Computed values

1. 4H-SiC [P6_3mc], Te at the C position (TeC), 4H structure, k site of the C sublattice, charge-neutral defect: HSE06 (partly with r²SCAN force constants) + T-matrix (remark: not checked against measurements; from a small supercell, whose images affect the defect strongly) phonon frequency at the scattering resonance 4.0 THz
2. cubic diamond (C), Al at an interstitial site (Al(i)), charge state +2, 1 unpaired electron: HSE06 (partly with r²SCAN force constants) + T-matrix (remark: not checked against measurements; leaves out scattering by the defect's spin or reorientation; from a small supercell, whose images affect the defect strongly) phonon frequency at the scattering resonance 9.7 THz